Within MACE-MPA-0 (machine-learned potential), WC-type VC is found to have a K$_{0}$ of 305 GPa.